First-principles data

Compound, System, Method, Remark, ²⁹Si isotropic hyperfine coupling constant [MHz], Anisotropic ²⁹Si hyperfine constant b (A∥ = a + 2b) [MHz]
diamond cubic Si, "interstitial chromium paired with a substitutional germanium atom, charge +1, spin 5/2, about C2v symmetry, nucleus: Si with 4 Si at 2.35 to 2.42 Å and 1 Cr at 2.74 Å, 2.74 Å from the atom with the most spin", DD-PBE0 on HSE06 geometries, the isotropic part lacks core polarization, 1.94, -1.59